{"formula": "InGaZnO4 in a low-density amorphous state at 5.24 g/cm³", "case": "O atom (bonded to 2 In and 1 Ga at 1.80 to 2.20 Å), pristine structure from quench run 7", "xc": "HSE06 on r²SCAN geometries", "remark": "such values missed their lab check; a learned potential made the glass", "¹⁷O QCC (C_Q) [MHz]": 4.80}